DFT results

We ran r2SCAN meta-GGA on Sc₅Ge₂Bi₂ [Cmce] and found that its atomic volume is 22.8 Å³ per atom.
When Sr₃Co(CN)₃ [P6₃/m] is calculated with r2SCAN meta-GGA, the atomic volume is 17.6 Å³ per atom.
We ran HSE06 hybrid DFT on Ca₂MoO₄ [Pbca] and found that its atomic volume is 13.1 Å³ per atom.
When CaMnO₃ [R3̄] is calculated with r2SCAN+U, the atomic volume is 11.5 Å³ per atom.
When LaZnSbO [P4/nmm] is calculated with r2SCAN meta-GGA, the atomic volume is 21.5 Å³ per atom.
We ran r2SCAN meta-GGA on alpha-GaGeTe and found that its atomic volume is 28.7 Å³ per atom.
When Ca₂FePdO₆ [P2₁/c] is calculated with HSE06 hybrid DFT, the atomic volume is 10.9 Å³ per atom.
We ran r2SCAN+rVV10 on AgIn2AsTe2 [I-4m2] and found that its atomic volume is 31.6 Å³ per atom.